Computed values

formula & system & functional & remark & result \\
\hline
amorphous Ga-Zn-O with Ga:Zn = 1:2 & 13 O atoms (those within 4 Å of the defect) at an O vacancy holding one H (charge +1; as H on metal; the missing O was bonded to 2 Ga and 1 Zn; nearest metals Ga at 1.7 Å, Zn at 2.9 Å, Ga at 3.0 Å, Zn at 3.4 Å and Zn at 3.4 Å) & r2SCAN & not checked against measurements; a learned potential made the glass; without the cell's charged background, about 0.2 eV higher per unit of positive charge & average O 1s XPS binding-energy shift (initial-state approximation, referenced to the same atoms without the defect) -0.22 eV \\
gas-phase reaction Hf(NCO)(OMe)3 → Hf(OMe)3 + NCO & - & a collision-limit estimate on r2SCAN-D4//PBE0-D3(BJ) & not checked against measurements & upper-bound log10 k(p→∞) at 200 °C, with k in s⁻¹ -35.9; upper-bound log10 k(p→∞) at 300 °C, with k in s⁻¹ -26.0; upper-bound log10 k(p→∞) at 400 °C, with k in s⁻¹ -19.0 \\
vacuum-separated Hf$_{0.5}$Zr$_{0.5}$O$_{2}$ (100) slab containing 6 cation layers and constructed from the monoclinic structure (space group P21/c) & interleaved Hf and Zr planes, top and bottom surfaces each with 4 H$_{2}$O adsorbed per 27 Å² cell & r2SCAN+rVV10 & not checked against measurements; some molecules are loosely bound and turn easily; sensitive to the arrangement of H & effective CN in cation plane 1, counted from the surface of higher vacuum energy 6.8; effective CN in cation plane 2, counted from the surface of higher vacuum energy 6.8; effective CN in cation plane 3, counted from the surface of higher vacuum energy 6.7; effective CN in cation plane 4, counted from the surface of higher vacuum energy 6.8; effective CN in cation plane 5, counted from the surface of higher vacuum energy 6.8; effective CN in cation plane 6, counted from the surface of higher vacuum energy 6.8 \\
dipolar dissociation (DD) channel e⁻ + TaHF → F⁻ + [TaH]⁺ + e⁻ (gas phase) & - & CCSD(T)//ωB97X-D3(BJ) & not checked against measurements; a ground state's spin is unsure & thermodynamic threshold energy at 0 K 10.27 eV \\
the sublimation Al2(C7H13N2)2(Me)4(s) → Al2(C7H13N2)2(Me)4(g) (C7H13N2 has SMILES CC(C)[N-]C1=NCCC1) & molecular crystal, space group P21/c, 2 formula units per primitive cell & r2SCAN+rVV10//rev-vdW-DF2 & the same calculation in rev-vdW-DF2 missed its lab check on differences between like compounds & magnitude of the static lattice energy (vibrations neglected) 151.3 kJ mol⁻¹; solid-to-gas enthalpy change at 298 K 146.2 kJ mol⁻¹ \\
the aqueous cleavage of the Si-N bond of Si(NH2)3-NHCH3 (a cluster model of SiCN) by water (helped by H3PO4) & 3 further explicit waters, etchant at 1 mol/L, a second alternative to the lowest path found, associative path & LC-ωPBE-D3(BJ)/SMD//B3LYP-D4 & this method missed its lab check; ωB97M-V's Si-N barriers are far below those from measured etch rates & Gibbs energy of activation at 25 °C taken as the largest increase from the reactants or any preceding minimum 54.6 kJ mol⁻¹ \\
bare cubic TaN(100), distorted & surface Ta atom (bonded to H and 5 N, and to B of the adsorbate; 0.6 Å below the adsorbate-free surface's top heavy atom; one of 2 alike) beside reacted B2H6 (rearranged), coverage 0.65 per nm² & PBEsol ΔSCF on r2SCAN+rVV10 geometries & its lab check passed, but had no case like this; the thin slab distorts; the surface is metastable, as it has a lower form; the slab is probably too thin, so it may be 0.4 eV off; other products may be lower & Ta 4f7/2 binding energy shift relative to the substrate peak -0.29 eV \\
amorphous SiO$_{2}$ with 4.1 OH per 100 Å² of surface & reaction [C4H9O3P]H* + Hf(MeCp)2Me(OMe) → [C4H9O3P]Hf(MeCp)2(OMe)* + CH4 (Hf(MeCp)2Me(OMe) = methoxo(methyl)bis(methylcyclopentadienyl)hafnium) at a full inhibitor layer of butylphosphonic acid (bound by BuPO3H2 + OH* → PC4H10O3* + H2O; 3.4 per nm²), supercell area 1.45 nm², p$_{gas}$ = 10 Pa & transition-state theory on rev-vdW-DF2//r2SCAN+rVV10 & not checked against measurements; from a constrained structure, not a true saddle; one patch of a glass that a learned potential made; the slab has a lower form; the top may be a constrained point on the way into the layer; with estimated vibrations & Arrhenius activation energy of the reaction from the adsorbed state at 250 °C 1.52 eV; log10 of the forward rate constant from the adsorbed state (s⁻¹) at 250 °C -3.5; log10 of the probability of reaction per gas-surface collision at 250 °C -15.2 \\